Simulation summary

compound, symmetry, functional, ΔH_f [eV atom⁻¹]
Hf4Ag3PdCu4, I4mm, MACE-MPA-0 (machine-learned potential), -0.18